Calculations on the carbon–lanthanum complex (C_O–La_Hf) in baddeleyite-type HfO2 (q = -1, 4-coordinate O site, point group C1) with RPBE at r2SCAN's lattice yield a length of the defect's C-O bond of 1.577 Å.
With DFT-HSE06, we obtain for the arsenic–zirconium complex (As_Si–Zr_Si) in low quartz (O2Si) (charge 0, spin 1/2, about C1 symmetry, nucleus: O with 2 Si at 1.62 to 1.63 Å, 4.22 Å from the atom with the most spin) (remark: this charge is never the stable one) a ¹⁷O Fermi contact term of -3.78 MHz, a uniaxial hyperfine constant b of the oxygen-17 nucleus (A∥ = a + 2b) of -2.70 MHz, a quadrupolar coupling constant χ of oxygen-17 of -5.13 MHz, an EFG asymmetry parameter η of 0.30, a site spin magnetisation (Voronoi-cell integration) of 0.014 electrons and an integrated s spin density inside the atomic PAW sphere of 0.001 electrons.